{"formula": "La₃Co₂Zn₂ intermetallic", "sg": "C2/m, No. 12", "xc": "PET-OMat-S (machine-learned potential)", "shear modulus (Hill average) [GPa]": 13.84, "Young's modulus (Hill average) [GPa]": 37.94, "Poisson's ratio (Hill average)": 0.371, "longitudinal speed of sound in a polycrystal [km/s]": 3.160, "transverse speed of sound in a polycrystal [km/s]": 1.433, "elastic Debye temperature [K]": 168.1}
{"formula": "Ba₄Al₆O₁₂Te", "sg": "I4̄3m, No. 217", "xc": "rMS-RPBEl", "remark": "doubtful", "hole mass (harmonic mean over directions) [m_e]": 2.395}
{"formula": "In₇As₅Sb₂", "sg": "R3m, No. 160", "xc": "DFT (r2SCAN)", "lattice constant a [Å]": 4.413, "lattice constant c [Å]": 75.71, "density [g/cm³]": 5.549, "mean distance to the nearest neighbour [Å]": 2.676}
{"formula": "calcium lanthanum rhodium germanide CaLaRh₄Ge₄", "sg": "P4/mmm, No. 123", "xc": "HSEsol", "volume [Å³/atom]": 17.7}
{"formula": "hafnium cobalt nickel silicide Hf₃CoNi₂Si₃", "sg": "P3m1, No. 156", "case": "+4.5% uniaxial deformation along [0001]", "xc": "hybrid DFT (HSE06)", "calculated band gap [eV]": 0.00}
{"formula": "Ni₇SnAl₄ intermetallic", "sg": "P3̄m1, No. 164", "xc": "DFT-PBEsol", "density [g/cm³]": 7.255, "mean distance to the nearest neighbour [Å]": 2.444, "lattice constant a [Å]": 3.992, "lattice constant c [Å]": 10.57, "mean distance from the Ni site to its first shell of neighbours [Å]": 2.667}
{"formula": "orthorhombic beryllium silicon nitride", "sg": "Pna2₁, No. 33", "case": "biaxially strained by -1% in the (010) plane", "xc": "DFT (r2SCAN)", "hole mass (harmonic mean over directions) [m_e]": 0.755, "energy relative to the unstrained cell [meV/atom]": 3.212, "mean in-plane stress, positive in tension [GPa]": -5.801}
{"formula": "Ag₂CdSiS₂Se₂", "sg": "C2, No. 5", "xc": "DFT-PBEsol", "calculated smallest direct gap [eV]": 0.710}